{"compound": "Ti2TaAl9", "space_group": "C2/m", "method": "r2SCAN", "shortest nearest-neighbor distance [Å]": 2.686}